DFT results

DFT-PBE gives the chalcopyrite CuGaSe2(110) surface (space group I-42d) (9.8-Å-thick slab) a conduction band minimum below the vacuum level of 4.0 eV. In experiments on CuGaSe2 (I-42d), the electron affinity is 4 eV.